Computed values

Calculations on Zn2SnO4 (P4122), with 12.5% of Zn replaced by In (3.1 × 10^21 cm^-3) (periodic array of neutral dopants, site beside 4 O, at the undoped r2SCAN lattice, site symmetry 2, no spin-orbit coupling) with HSE06 on r²SCAN geometries (remark: not checked against measurements; another form is close in energy, and other methods may prefer it) yield a dopant-induced energy shift of the lowest-lying state split from the valence-band edge of -0.236 eV, a spectral weight (SW) of the lowest of the levels split from the top of the valence band of 37 %, a ΔE on doping of the 2nd-lowest split VBM level of -0.008 eV and a spectral weight of the second-lowest sublevel of the split valence band edge of 55 %.
With DFT-r2SCAN, we obtain for anatase TiO2 (I41/amd) with Si/(Si+Ti) = 6.25% (1.8×10²¹ cm⁻³) (periodic array of neutral dopants, at the undoped r2SCAN lattice, no spin-orbit coupling) (remark: not checked against measurements) a dopant-induced energy shift of the lowest-lying state split from the valence-band edge of -0.039 eV, a spectral weight (SW) of the lowest of the levels split from the top of the valence band of 53 %, a ΔE on doping of the 2nd-lowest split VBM level of 0.208 eV and a spectral weight of the second-lowest sublevel of the split valence band edge of 41 %.
Calculations on AlN:C (P63mc, [C] = 3.0×10²¹ cm⁻³, 6.25% of Al sites) (periodic array of neutral dopants, at the undoped r2SCAN lattice, site symmetry m, no spin-orbit coupling) with TASK on r²SCAN geometries (remark: not checked against measurements) yield a doping-induced shift of the lowest level of the split valence band edge (majority spin) of -0.060 eV, a weight of the valence band maximum (VBM) state in its lowest split level, majority spin of 65 %, a change in energy with doping of the next-to-lowest level split from the top of the valence band, for majority spin of 0.553 eV and a VBM spectral weight in the second lowest of its split levels (majority spin) of 16 %.
With HSE06 on r²SCAN geometries, we obtain for BN in the cubic F-43m structure with 1.56% of the N atoms replaced by C (1.3×10²¹ cm⁻³) (periodic array of neutral dopants, at the undoped r2SCAN lattice, site symmetry 3m, no spin-orbit coupling) (remark: not checked against measurements; another form is close in energy, and other methods may prefer it) an energy of the lowest minority-spin VBM-derived level relative to the undoped VBM of -0.210 eV, a minority-spin spectral weight of the lowest level of the split valence band edge of 25 %, a shift of the second-lowest minority-spin VBM-derived level upon doping of 0.128 eV, a VBM spectral weight in the second lowest of its split levels (minority spin) of 60 %, a doping-induced shift of the third-lowest split valence-band-edge level in the minority-spin channel of 1.575 eV and a share of the valence band edge spectral weight carried by its third-lowest sublevel, minority spin of 8 %.
With DFT-r2SCAN, we obtain for GaN:As (P63mc, [As] = 2.7×10²¹ cm⁻³, 6.25% of N sites) (periodic array of neutral dopants, at the undoped r2SCAN lattice, no spin-orbit coupling) (remark: not checked against measurements; the valence band edge is ill-defined) a dopant-induced energy shift of the lowest-lying state split from the valence-band edge of -0.229 eV, a spectral weight (SW) of the lowest of the levels split from the top of the valence band of 61 %, a ΔE on doping of the 2nd-lowest split VBM level of 1.185 eV and a spectral weight of the second-lowest sublevel of the split valence band edge of 29 %.